* La,F-codoped polar orthorhombic Hf0.5Zr0.5O2 (Pca2₁) with La on 6.25% of cation sites and F on 3.12% of anion sites, stress-free, one quasi-random Hf15Zr15La2O62F2 cell: DFT (r2SCAN) (remark: not checked against measurements) direction-averaged optical permittivity 4.78
* single Cu atom on freestanding h-BN monolayer with a 21.8° tilt grain boundary of pentagon-heptagon (5-7) pairs containing N-N bonds, at the transition state for passing through: r2SCAN+rVV10 height relative to the layer mid-plane (negative below) 0.49 angstrom, Bader effective charge of Cu, positive for electron loss 0.72 e, Hirshfeld magnetic moment of Cu 0.24 μB, net spin moment 1 μB, shortest Cu-N distance 1.80 angstrom, shortest Cu-B distance 2.01 angstrom
* stepped Si(001)-(2×1) with rebonded SB steps, H-terminated except at the reaction site, reaction Si3H8(g) → SiH(SiH3)2* + H* (dissociative adsorption) at the two atoms of the upper terrace's last dimer (bare Si and bare Si), 4.73 nm² cell: transition-state theory on r2SCAN+rVV10 (remark: this method missed its lab check on barriers) log10 k_ads→TS (k in s⁻¹) at 800 °C 11.3, log10 k_ads→TS (k in s⁻¹) at 1000 °C 11.5
* CH3 adsorbed on Mo/N-terminated β-Mo2N(001): RPBE//rev-vdW-DF2 (remark: the same calculation in rev-vdW-DF2 missed its lab check) adsorption energy E_ads (negative = bound) -1.65 eV, formation energy (reference species: CH4(g), H2(g)) 0.73 eV